DFT results

We ran PBEsol on HSE06 geometries on S_O-N_O in wurtzite zinc monoxide (charge 0, spin 1/2, about Cs symmetry, nucleus: Zn with 3 O at 1.96 Å and 1 S at 2.29 Å, 5.22 Å from the atom with the most spin) (remark: the isotropic part lacks core polarization) and found that its isotropic hyperfine coupling constant of ⁶⁷Zn is 1.37 MHz and its ⁶⁷Zn dipolar hyperfine coupling T (A∥ = a_iso + 2T) is 2.05 MHz.